Simulation summary

HfZr$_{2}$Se$_{3}$Te$_{3}$ in P3m1, trigonal, pressure: 1.5 GPa by r²SCAN+D3(BJ) -> frequency of the lowest Γ-point optical mode (negative values denote imaginary frequencies) 23.36 cm^-1
VCrB$_{2}$ in Amm2, orthorhombic, pressure: 5 GPa by GGA-PBEsol -> frequency of the lowest Γ-point optical mode (negative values denote imaginary frequencies) 282.8 cm^-1
Cs2GeClBr5 in I4mm by HSE06 -> frequency of the lowest Γ-point optical mode (negative values denote imaginary frequencies) 30.52 cm^-1
NiSi in Pmmn, on the lattice of NiAl by GGA-PBEsol -> frequency of the lowest Γ-point optical mode (negative values denote imaginary frequencies) 133.9 cm^-1, electron-phonon mass enhancement parameter λ 0.178, electron mean free path at 300 K 14.28 nm
ordered Mg$_{0.5}$Cd$_{0.5}$S$_{0.5}$Te$_{0.5}$ in P3m1, trigonal, uniaxial strain ∥ [0001]: -0.5% by HSEsol -> frequency of the lowest Γ-point optical mode (negative values denote imaginary frequencies) 39.80 cm^-1
TaSi5C6 in P3m1 by GFN1-xTB (tight binding) -> frequency of the lowest Γ-point optical mode (negative values denote imaginary frequencies) 63.50 cm^-1
ordered Cs$_{0.5}$K$_{0.5}$H in R3m, rhombohedral by GGA-PBEsol -> frequency of the lowest Γ-point optical mode (negative values denote imaginary frequencies) 57.63 cm^-1, orientationally averaged electronic relative permittivity ε$_{r}$,∞ 3.176, mean long-wavelength refractive index 1.782, n$_{e}$ − n$_{o}$ 0.034
WAl2 in Cmcm, at 6 GPa by r²SCAN -> frequency of the lowest Γ-point optical mode (negative values denote imaginary frequencies) 134.6 cm^-1